First-principles data

We ran GGA-PBEsol on a (311) surface slab of lithium oxide (Li2O) (about 14 Å thick, with Cu for the outermost Li) and found that its IP is 3.25 eV. We ran r²SCAN on nitrogen-site oxygen (O_N) (next to 6 In) in In6GaN7 (space group #148) (7.14% O) and found that its calculated largest energy gap near the Fermi level is 0.321 eV and its calculated electronic gap between occupied and empty levels is 0.000 eV.